crystal & space group & case & theory & remark & result \\
\hline
hexagonal La2O3 & P-3m1 & Zr on La's site next to interstitial O, charge -1, C3 but nearly C3v symmetry, local vibrational mode: the 2nd highest of 2, mostly of atoms other than the defect's O & HSE06 at r2SCAN's lattice & its lab check passed, but had no case like this & harmonic wavenumber 620 cm-1 \\
the reaction HF* → F* + H* on Mo/N-terminated β-Mo2N(001) & - & - & harmonic transition-state theory on RPBE//rev-vdW-DF2 & - & log10 of the forward rate constant in s⁻¹ (200 °C) 12.4; log10 of the forward rate constant in s⁻¹ (300 °C) 12.4; log10 of the forward rate constant in s⁻¹ (400 °C) 12.5; log10 of the backward rate constant in s⁻¹ (300 °C, per site at unit coverages) 0.4; log10 of the reaction probability per collision from the gas (300 °C) -1.0 \\